Computed values

Crystal; Space group; Case; Functional; Remark; Result
CoNiPt2; P4/mmm; -; DFT-HSE06; -; volume 13.7 Å³ per atom
AsBa2PY2; Imma; -; DFT-r2SCAN; -; volume 36.8 Å³ per atom
B2BaMgS6Sr; Cm; -; BLYP+D3(BJ); -; calculated band gap 1.66 eV
AlNbO4 (aluminium niobate); P2/c; -2% equibiaxial strain in (100); GW (G0W0@PBEsol); -; calculated smallest direct gap 5.106 eV
Ba2P; Pnnm; -; HSE12s; -; lowest optical phonon at the zone centre (negative if imaginary) 19.93 cm⁻¹
CCdNb2; P6_3/mmc; -; DFT-PBEsol; without LO-TO splitting; highest zone-center phonon frequency 670 cm⁻¹
AuGaHf4; I422; -; revTPSS; -; volume 19.6 Å³ per atom
Cd7S4Te3; R3m; -; Stillinger-Weber (force field); -; lowest optical phonon at the zone centre (negative if imaginary) 28.26 cm⁻¹
BaCaIn2N2; Imma; -; WC; -; formation energy -0.64 eV per atom
Ta2O5 (tantala); Pmmn; -2% equibiaxial strain in (001); DFT-r2SCAN; -; "energy relative to the unstrained cell 17.30 meV/atom; mean in-plane stress, positive in tension -9.937 GPa"
MgSe4SiTl2; I-42m; -; GLLB-SC; -; mean electron effective mass 0.35 electron masses
CTiV; Cm; -; DFT-PBEsol; without LO-TO splitting; highest zone-center phonon frequency 697 cm⁻¹
STeTi; P6_3mc; -; DFT (LDA); -; formation energy -1.12 eV per atom
BiTlF6; R-3; -; DFT-r2SCAN; doubtful: it relaxed to a cell whose proportions differ from the given one's by over 8%; "lowest optical phonon at the zone centre (negative if imaginary) 60.93 cm⁻¹; mean electronic relative permittivity 2.898; long-wavelength refractive index (mean over directions) 1.702"
Ag3S2SbSe2; C2; -; DFT-PBEsol; -; "shear modulus (Hill average) 11.72 GPa; Young's modulus (Hill average) 31.97 GPa; Poisson's ratio (Hill average) 0.364; longitudinal speed of sound in a polycrystal 3.130 km/s; transverse speed of sound in a polycrystal 1.448 km/s; elastic Debye temperature 166.6 K"
Mg3Cd2ZnTe6; P3m1; -; r²SCAN+D3(BJ)-ATM; -; calculated band gap 1.58 eV